cesium metaarsenite (CsAsO₂) (space group #57) was studied in r²SCAN, where its formation energy equals -1.62 eV per atom. Sc₂AuCuO₄ (space group #166) was studied in HSE, where its net magnetic moment equals 0.00 μB per atom. Within r²SCAN, ZnMgNa₂H₆ (space group #148) is found to have a density of 2.28 g/cm³, an energy above competing phases of 70 meV/atom and a cohesive energy of 2.11 eV/atom. Within r²SCAN+rVV10, In₃Pd₄K₂ (space group #164) is found to have a density of 5.82 g/cm³, a cohesive energy of 3.44 eV/atom and a states at Fermi level of 0.448 per eV per atom.